Calculated properties

Si_Hf in hafnium dioxide (Pca2_1) (charge +1, spin 1/2, about C1 symmetry, nucleus: Hf with 7 O at 2.01 to 2.48 Å, 2.48 Å from the atom with the most spin) was studied in r2SCAN on HSE06 geometries (remark: the electron may be partly the host's own; the isotropic part lacks core polarization), where its isotropic hyperfine coupling constant of ¹⁷⁷Hf equals -4.04 MHz and its axial hyperfine constant b of hafnium-177 with A∥ = a + 2b equals 0.13 MHz.
Within ωB97M-V//ωB97X-D3(BJ), gaseous Fe(C2H4)(CO)3 (name: tricarbonyl(ethylene)iron) (remark: a ground state's spin is unsure) is found to have an E(singlet) − E(triplet) of 0.13 eV.
monolayer WS2 with an adsorbed Ta_4 cluster (lowest form found, unreacted with the surface) was studied in DFT-PBEsol (remark: the same calculation in r2SCAN+rVV10 missed its lab check; a much lower form may have been missed; rests on an intact structure that is metastable against reacting with the surface), where its binding energy relative to separate adsorbed clusters of 2 and 2 atoms (positive if bound) equals 6.57 eV.
The band of the antisymmetric Hf-Cl stretch of Cl bonded to Hf (2 modes per cell) at the reacting site after the step Si-H* + HfCl4 → Si-HfCl3* + HCl on hydrogen-terminated silicon (111) with one hydrogen atom on every surface atom (1.2 nm² cell) was studied in DFT-PBEsol (remark: the product may have lower forms), where its mean internuclear distance r of the bonds taking part in the stretch equals 2.292 Å.
Within DFT-PBEsol, randomly distributed Cl_N substitutional defects in tantalum mononitride (P-6m2) (5.9 per 100 lattice sites, or 12% of the N sites) is found to have a r.m.s. atomic displacement √⟨u²⟩ relative to the lattice sites of 0.09 Å and a largest principal strain against the perfect crystal at equal volume (in any cell, uncertain by up to 2 points) of 0.4 %.
Within RPBE//rev-vdW-DF2, the reaction NH3* + F* → NH2* + HF* on Si-terminated IrSi(011) (axes b < a < c) (remark: not checked against measurements) is found to have a reaction energy with each species adsorbed separately of 1.53 eV.
A Ga atom (bonded to 4 O at 1.80 to 2.00 Å) in amorphous Ga-Zn oxide (Ga:Zn = 2:1) (defect-free, quenched sample 2) was studied in r2SCAN with semicore states (remark: such values missed their lab check; a learned potential made the glass), where its ⁷¹Ga quadrupolar coupling constant C_Q equals 24.4 MHz.
Within r2SCAN+rVV10, the reaction OH* + OctSH → C8H17S* + H2O (OctSH = 1-octanethiol) on amorphous Al2O3 with 7.2 OH per 100 Å² of surface (2.22 nm² cell) (remark: one patch of a glass that a learned potential made; the slab has a lower form) is found to have a q_B(reacting Al, TS) from Bader charge analysis of 2.58 e, a q_B(reacting O, TS) from Bader charge analysis of -1.34 e, a q_B(reacting S, TS) from Bader charge analysis of -0.62 e and a q_B(reacting H, TS) from Bader charge analysis of 0.49 e.